Computed values

Task: estimate the r2SCAN result for a Ga atom (bonded to 4 O; 3.56 Å from the defect) at interstitial H (charge -1; as H on metal; nearest metals Zn at 1.6 Å, Zn at 1.7 Å, Ga at 2.7 Å, Zn at 3.1 Å and In at 3.1 Å) in low-density a-InGaZnO$_4$ (ρ = 5.24 g/cm³) (remark: such values missed their lab check; a learned potential made the glass; usually not the lowest form at this charge).
Answer: quadrupole coupling C_Q of ⁷¹Ga 11.3 MHz and field-gradient asymmetry η 0.49